Computed values

Within RPBE, the (100) face of YNi5Si3 [#62] is found to have an adsorption energy of NH2 by RPBE of -1.34 eV.